AlPS$_4$ (space group P$\bar{4}$2c, no. 112) by GW (G₀W₀@PBE) => computed energy gap 4.03 eV
WMoTe4 (space group P-6m2), -0.8% biaxial strain in the (0001) plane by LDA => computed energy gap 0.69 eV
4H-CdI2 (space group P63mc) by r2SCAN+D4 (remark: doubtful: it includes the strain energy of another functional's geometry) => total energy with respect to the R3m structure -0.95 meV/atom
SnTiSr$_2$O$_6$ (space group I4/m, no. 87) by HSE06 => computed smallest direct gap 4.740 eV